Computed values

* Sr2PdSe (I41/amd): DFT (r2SCAN) D_calc 4.92 g/cc, decomposition energy ΔE_d (compound minus competing phases) 137 meV/atom, cohesive energy 3.91 eV per atom
* W6Ti3CsSi18N36 (P-6m2, #187): DFT (r2SCAN) D_calc 4.64 g/cc, decomposition energy ΔE_d (compound minus competing phases) 64 meV/atom, cohesive energy 6.13 eV per atom, density of states at the Fermi energy 0.12 per eV per atom